In the lab, unstrained MnAl (τ, P4/mmm) shows an ordered moment of 1.94 μB (for Mn). PBEsol+SOC gives cubic MnAl (Pm-3m) (under uniaxial strain of +0.75% in the [111] direction) a DOS near E_F (about ±0.2 eV) of 1.054 states/eV per atom, a maximum local spin moment of 1.852 Bohr magnetons and a highest atom-resolved orbital moment m_L in absolute value of 0.039 Bohr magnetons. DFT-LDA predicts that trigonal SnReMoS6 (P3m1) has a DOS near E_F (about ±0.2 eV) of 0.567 states/eV per atom, a near-E_F spin polarization of 25.95 % and a maximum local spin moment of 0.423 Bohr magnetons. DFT (r2SCAN) predicts that monoclinic RbRuS2 (C2/c) (at 4.5 GPa) (remark: doubtful: the average over energy may be far from the value at the Fermi level itself, and can even change the other way) has a DOS near E_F (about ±0.2 eV) of 0.556 states/eV per atom. DFT (PBEsol) gives hexagonal Hf6SnBi2 (P-62m) (under uniaxial strain of -1.5% in the [0001] direction) a DOS near E_F (about ±0.2 eV) of 0.515 states/eV per atom, an E_strained − E_unstrained of 1.757 meV per atom and a σ (uniaxial, tension positive) of -1.498 GPa. hybrid DFT (HSE06) gives tetragonal Sb2InSn (P4/mmm) (remark: doubtful: the k-mesh, or the interpolation on it, may be too coarse) a DOS near E_F (about ±0.2 eV) of 0.471 states/eV per atom and an average Fermi velocity of 8.864 10⁵ m/s. TPSS gives tetragonal Cr2Rh3 (I4/mmm) (applied [110]–[001] shear of +6.75%) a DOS near E_F (about ±0.2 eV) of 0.996 states/eV per atom. hybrid DFT (HSE06) predicts that tetragonal BaSrPt (P4/nmm) has a DOS near E_F (about ±0.2 eV) of 0.439 states/eV per atom. hybrid DFT (HSE06) gives PtNi2Ge4 (R-3m) a DOS near E_F (about ±0.2 eV) of 0.255 states/eV per atom. r2SCAN+rVV10 predicts that YReNi4 (F-43m) (on the lattice of YMnNi4) has a DOS near E_F (about ±0.2 eV) of 0.786 states/eV per atom, a near-E_F spin polarization of -67.41 % and a maximum local spin moment of 1.970 Bohr magnetons. r2SCAN+rVV10 gives cubic TaRuFeTl (F-43m) a DOS near E_F (about ±0.2 eV) of 0.268 states/eV per atom and an average Fermi velocity of 1.950 10⁵ m/s. rMS-RPBEl predicts that monoclinic Ru4Ir3RhCo2 (C2) has a DOS near E_F (about ±0.2 eV) of 0.897 states/eV per atom, a near-E_F spin polarization of -1.82 % and a maximum local spin moment of 1.226 Bohr magnetons. BEEF-vdW gives tetragonal Ba2MnSeO6 (P4/mmm) (remark: not the ground state) a DOS near E_F (about ±0.2 eV) of 0.111 states/eV per atom, a near-E_F spin polarization of 45.71 % and a maximum local spin moment of 3.035 Bohr magnetons. DFT (PBEsol) gives orthorhombic Co2Zn2GaSn (Amm2) a DOS near E_F (about ±0.2 eV) of 0.563 states/eV per atom. TPSS predicts that cubic WNi3 (Pm-3n) has a DOS near E_F (about ±0.2 eV) of 0.271 states/eV per atom. DFT (PBEsol) gives tetragonal BaNdV2O5 (P4/mmm) (remark: doubtful) a DOS near E_F (about ±0.2 eV) of 1.123 states/eV per atom and a near-E_F spin polarization of 56.38 %. hybrid DFT (HSE06) predicts that tetragonal LiSc2CSn (P4/mmm) has a DOS near E_F (about ±0.2 eV) of 0.290 states/eV per atom.